BaLaCuTeSe2 [#63] by r2SCAN+rVV10 → formation energy per atom -1.74 eV atom⁻¹
HoCu3Mn4O12 [Im-3] by r2SCAN+U → ε″ (interband, 0.5 eV) 4.4, ε″ (interband, 0.75 eV) 2.1, ε″ (interband, 1 eV) 1.5, ε″ (interband, 1.25 eV) 1.4, ε″ (interband, 1.5 eV) 1.4, ε″ (interband, 2 eV) 3.9